Simulation summary

At the optB88-vdW level, hexagonal Y2ScAl6 (No. 191) shows a V/N of 20.3 Å³/atom. At the r2SCAN level, rhombohedral Sr2PtNi3 (No. 166) shows a V/N of 17.5 Å³/atom.